Simulation summary

1. BeCuAgSiTe4 in I-4: HSE06+D3 calculated band gap E_g 1.48 eV
2. Hg2Al4GeSiAs8 in C2: r²SCAN+rVV10 volume 23.4 Å3/atom
3. Ni2CoTa in Pmmn: r2SCAN magnetization M 0.00 μB/atom
4. Cu3Ni9Ge4Si2 in P-62m: r2SCAN incompressibility 184 GPa
5. ordered Nd2Te0.5Se2.5 in I-4: r²SCAN+rVV10 G-modulus 34 GPa, elastic modulus (E) 87 GPa
6. SrHf(BO3)2 in R-3: r²SCAN+U ΔSCF, scaled to measurement est. first 4f-to-5d transition energy of Ce(III) in absorption 4.04 eV
7. TaHfLuO6 in P212121: HSE06 calculated band gap E_g 5.77 eV
8. TeO2 in P3221: r²SCAN+rVV10 E_form -1.09 eV per atom; vs experiment: TeO2 (P41212): formation enthalpy -77.58 kcal/mol (291 K)
9. ScY3S6 in P21/m: r²SCAN+rVV10 magnetization M 0.00 μB/atom
10. Ba3Sc10Ru8 in P4/mmm: r2SCAN (remark: the magnetic order is undecided) maximum atomic magnetic moment μ_max 0.11 Bohr magnetons, saturation magnetic polarisation J_s 0.01 T, absolute spin polarisation at the Fermi level 6 %
11. Ni2Li2B in P4/mbm: PBEsol volume 10.8 Å3/atom
12. PtTe6 in R-3: r²SCAN+rVV10 crystal density 8.10 g/cc, E_compound − E_competing phases 58 meV per atom, atomisation energy per atom 3.15 eV per atom, electronic density of states at the Fermi level N(E_F) 0.47 per eV per atom
13. Mg2Nb2O7 in C2/m, neutral O vacancy: HSE06 change in total cell magnetization due to one vacancy 0.00 Bohr magnetons
14. AgCsTe in Cmcm: HSE06 calculated band gap E_g 2.49 eV
15. Sr2LaV2O7 in Cmcm: r2SCAN G-modulus 83 GPa, elastic modulus (E) 212 GPa
16. Rh2ZrMg2 in I4/mmm: r2SCAN magnetization M 0.00 μB/atom
17. ordered BeTe0.25Se0.75 in R3m: r²SCAN+rVV10 volume 18.4 Å3/atom
18. Ba2MnO3 in C2/c, (10-1) surface: PET-MAD ΔE_ads of undissociated H2 (relaxed and computed with an ML potential) -0.63 eV
19. Hg3Ag in Cmcm: r2SCAN crystal density 12.46 g/cc, E_compound − E_competing phases 83 meV per atom, atomisation energy per atom 0.98 eV per atom, electronic density of states at the Fermi level N(E_F) 0.26 per eV per atom
20. chalcopyrite CdGeAs2: HSEsol magnetization M 0.00 μB/atom
21. BeZnHg2Te4 in I-42m: r²SCAN+rVV10 volume 29.6 Å3/atom
22. MgO2H2 in Fd-3m: r2SCAN E_form -1.83 eV per atom; vs experiment: MgO2H2 (amorphous): formation enthalpy -220 kcal/mol (298 K, precipitate)
23. Sc24BaS25 in I4/m: r2SCAN volume 18.2 Å3/atom
24. (101)-oriented ordered CuIn0.75Ga1.25 surface in P4/mbm: PBEsol surface energy σ 0.53 J m-2